- HfTe$_3$ (hafnium tritelluride) in Pmmn: r²SCAN, from the optical spectrum Drude plasma frequency 4.14 eV
- BiK in P4/mmm: r²SCAN, from the optical spectrum Drude plasma frequency 3.85 eV
- Y5Si3 in P63/mcm, wavelength: 633, thickness: 10: r²SCAN, from the optical spectrum Drude plasma frequency 1.74 eV
- K$_4$HCl$_2$ in R$\bar{3}$m: r²SCAN, from the optical spectrum Drude plasma frequency 1.87 eV